Computed values

Within DFT (PBEsol), AgIn2AsTe2 (I-4m2) is found to have a formation energy per atom of -0.2 eV/atom.

Ca2 Pb1 Se1 Sr1 Te3 (No. 6) was studied in DFT (PBEsol), where its average electron effective mass equals 0.38 m_0.